Calculated properties

Formula	Case	Functional	Remark	Shortest nonbonded distance from adsorbate Cl to surface Ni [Å]	Largest change in Si-Si bond length on adsorption [Å]	Largest change in Si-Cl bond length on adsorption [Å]
Ni(111) with adsorbed Si₂Cl₆ and no other surface species or termination layer	molecularly adsorbed at 1.20 per nm²	r2SCAN+rVV10	at best metastable, as a reacted form is lower in r2SCAN+rVV10	3.03	0.037	0.009